Compound, Space group, System, Method, Remark, Result
ordered AlP0.5As0.5, "P3m1, #156", shear strain of +3.6% between the [1-100] and [0001] directions, PBE, -, reciprocal of the direction-averaged inverse hole effective mass 0.334 m_0
YLaAl2O6, "P2_1/c, #14", lattice fixed to that of YLuAl2O6, PBEsol, -, reciprocal of the direction-averaged inverse hole effective mass 1.475 m_0
Mg4As2BrCl, P2/m, -, r2SCAN, doubtful, reciprocal of the direction-averaged inverse hole effective mass 0.316 m_0
Fe3AlO6, "R3, #146", -0.8% strain applied along the [0001] axis, PBE, -, reciprocal of the direction-averaged inverse hole effective mass 1.349 m_0; maximum local spin moment 3.775 μB; total energy per atom referenced to zero strain 0.507 meV per atom; applied uniaxial stress (σ > 0 for tension) -1.865 GPa
InAl2N3, Cmc21, -0.75% uniaxial strain along [001], PBEsol, doubtful, reciprocal of the direction-averaged inverse hole effective mass 0.694 m_0
W3MoSe4Te3S, "Pm, #6", shear strain of +2.25% between the [100] and [010] directions, LDA, -, reciprocal of the direction-averaged inverse hole effective mass 1.150 m_0
In2Ga2AlP5, "R3m, #160", pressure: 0.5 GPa, PBE, -, reciprocal of the direction-averaged inverse hole effective mass 0.204 m_0
NaBaZrNbO6, "F-43m, #216", -, LDA, doubtful, reciprocal of the direction-averaged inverse hole effective mass 1.403 m_0
ordered Ge0.125Si0.875C, "R3m, #160", "(0001) biaxial strain, ε = -0.8%", PBE, -, reciprocal of the direction-averaged inverse hole effective mass 0.601 m_0; total energy per atom referenced to zero strain 2.447 meV per atom; half-trace of the in-plane stress tensor (compression negative) -4.648 GPa
Mg3Hf2O7, "Cmc2_1, #36", "(001) biaxial strain, ε = +3%", LAK, -, reciprocal of the direction-averaged inverse hole effective mass 0.961 m_0
Ca2Zn3O5, "R3m, #160", -, PBEsol, -, reciprocal of the direction-averaged inverse hole effective mass 0.991 m_0
Ga5AlN6, "R3, #146", -1% strain applied along the [0001] axis, PBEsol, -, reciprocal of the direction-averaged inverse hole effective mass 0.544 m_0; total energy per atom referenced to zero strain 1.242 meV per atom; applied uniaxial stress (σ > 0 for tension) -3.428 GPa